DFT results

| Crystal | Space group | Functional | Formation energy [eV/atom] |
|---|---|---|---|
| LuCoGe | No. 189 | r2SCAN meta-GGA | -0.62 |
| chalcopyrite Ga0.5Al0.5As | - | HSEsol | -0.52 |
| Cu3O2 | Cmmm | r²SCAN+U | -0.61 |
| AgGaI4 | No. 82 | r2SCAN meta-GGA | -0.52 |
| BaAgAlAs2 | No. 66 | HSE06 hybrid DFT | -0.80 |
| Ti3NbO7N | No. 8 | r2SCAN meta-GGA | -2.95 |
| MoTcAlB2 | Cmcm | r2SCAN meta-GGA | -0.51 |
| K2NaAgAl4S8 | No. 14 | r²SCAN+rVV10 | -1.32 |